When H transfer to the surface, AlH$_3$(N(CH$_3$)$_3$)* → AlH$_2$(N(CH$_3$)$_3$)* + H*, on Mo(110) is calculated with RPBE//rev-vdW-DF2 (remark: it probably has a faster way to split), the activation barrier from the adsorbed reactant is 0.08 eV and the energy of the transition state relative to the gas-phase reactant is -2.51 eV.
We ran PBEsol ΔSCF on HSE06 geometries on an O atom (bonded to 2 Ga at 1.79 to 1.89 Å and 1 In at 2.09 Å; 2.0 Å into the amorphous InGa3Zn2O8 from the interface) in a stack of amorphous HfO$_2$ film on amorphous InGa$_3$Zn$_2$O$_8$ (remark: atoms' shifts narrowly missed their lab check; one small model of the interface) and found that its core-level O 1s binding-energy shift (relative to the mean line inside the amorphous InGa3Zn2O8) is -0.04 eV, its initial-state part of the O 1s shift (relative to the mean line inside the amorphous InGa3Zn2O8) is -0.20 eV and its final-state (screening) part of the O 1s shift (relative to the mean line inside the amorphous InGa3Zn2O8) is 0.16 eV.
When the Be–Mg pair (neutral atoms, isolated) (lowest-energy spin-unrestricted solution found) is calculated with scalar-relativistic LDA (remark: unlike r2SCAN's), the net number of unpaired spins (2 Å apart) is 0.00.
We ran PBEsol on interstitial N at the coincidence interface of B20 CoSi(001) with Ti(0001) (one solute atom per 1.15 nm², matched at 6:15 surface cells, rotated by 0°, Ti strained by 3.4% and -0.5%) (remark: not checked against measurements; an idealized interface, with no sites tried inside the Ti; the partner has distorted; the interface was relaxed in a higher electronic state) and found that its segregation energy from an interstitial site in bulk CoSi (negative if bound) (most stable site) is -5.60 eV.
When the transition state for diffusion of O into the Al-terminated θ-CuAl2(001) surface (O at 1.4 at./nm², between its strongest binding sites on the surface and within 2.15 Å below it) is calculated with rev-vdW-DF2, the vibrational frequency of O in the fixed host (lower of two modes across the path) is 387 cm⁻¹ and the vibrational frequency of O in the fixed host (higher of two modes across the path) is 491 cm⁻¹.
When a cluster of 3 Ni atoms on Ru(0001) precovered with 0.25 ML of O at hcp sites in a (2×2) pattern (most stable configuration found, no reaction with the surface) is calculated with RPBE (remark: the same calculation in r2SCAN+rVV10 missed its lab check; rests on an intact structure that is metastable against reacting with the surface), the binding energy per atom against isolated adatoms (positive if bound) is 0.34 eV, the energy to detach one atom as an isolated adatom is 0.89 eV, the energy per atom relative to the bulk metal is 0.76 eV and the binding energy per atom against free atoms (positive if bound) is 3.37 eV.
We ran r²SCAN-D4//ωB97X-D3(BJ) on the loss of NH$_2$ from BCl(NH$_2$)$_2$ to give BCl(NH$_2$) in the gas phase (remark: not checked against measurements) and found that its bond dissociation energy at 0 K is 5.17 eV.
We ran r²SCAN+rVV10//rev-vdW-DF2 on a cubic AlPd(1 1 0) slab (space group P2$_1$3) (outer planes as cut: Pd/AlPd/Al/Al at depths of 0.0/0.7/1.4/1.8 Å) (remark: not checked against measurements) and found that its surface energy is 2.18 J/m2.